Crystal & Space group & Case & Method & Remark & Formation energy [eV/atom] \\
\hline
BaPbNCl & Pmm2 & - & r2SCAN+rVV10 & - & -0.8 \\
Rh4PtSi2 & R-3m & - & PBEsol & - & -0.5 \\
ordered K$_{0.5}$Li$_{0.5}$NbO$_3$ & R3 & - & SevenNet-0 (machine-learned potential) & - & -2.5 \\
TaNb$_2$CN$_2$ & P3m1 & - & PET-OMat-S (machine-learned potential) & - & -0.9 \\
CuCrCl$_3$Br & P1 & - & PET-OMat-S (machine-learned potential) & not the ground state & -0.9 \\
TiCo$_6$Ge$_6$ & P6/mmm & - & PBEsol & - & -0.4 \\
LaTlInSbSe$_4$ & P2/m & - & r²SCAN & - & -1.0 \\
Hf$_2$Co$_7$ & C2/m & - & r2SCAN+rVV10 & doubtful: it includes the strain energy of another functional's geometry & -0.2 \\
Mn$_6$Bi$_2$P & P$\bar{6}$2m & ferromagnetically ordered & PBEsol & - & 0.2 \\
MgZrNi4 & F-43m & - & LDA & - & -0.5 \\
Pb$_3$S$_2$Se & C2/c & - & PBEsol & - & -0.5 \\
C$_{34}$H$_{24}$Te$_2$ & C2/c & - & rVV10 & - & 0.0 \\
SrPdZnAsSb & P4/nmm & - & MS-B86bl & - & -0.6 \\
TaAgGa2 & P4/mmm & - & TM & - & -0.1 \\
MgCu$_2$SnS$_4$ & P$\bar{4}$2m & - & PBEsol & - & -0.6 \\
KYV$_2$O$_7$ & P4/mmm & - & PBE+U & - & -2.7 \\
SnGe$_2$O$_6$ & P$\bar{3}$1m & - & TPSS & - & -1.7 \\
Ba$_2$AuNiSb$_2$ & P$\bar{6}$m2 & - & r²SCAN & - & -0.9 \\
Ta4AuC2Bi & P-6m2 & - & MS-PBEl & doubtful: it includes the strain energy of another functional's geometry & -0.3 \\
magnesium gallium oxide (MgGa$_2$O$_4$) & R3m & - & SCAN+rVV10 & doubtful: it includes the strain energy of another functional's geometry & -2.4 \\
Bi2STeH2 & P-3m1 & - & SevenNet-l3i5 (machine-learned potential) & - & 0.1 \\
Y$_3$PS$_2$ & C2/m & C2/m configuration & MACE-MPA-0 (machine-learned potential) & - & -1.9 \\
BaLaCoRuO6 & I-4 & - & HSE06 & doubtful: it includes the strain energy of another functional's geometry & -2.2 \\
MoRu6Co & Cmm2 & - & MS-B86bl & doubtful: it includes the strain energy of another functional's geometry & 0.0 \\